crystal  case  theory  work function [eV]
NbGe  slab model of the (001) surface, ca. 10 Å thick, outermost niobium exchanged for titanium  DFT (PBEsol)  4.0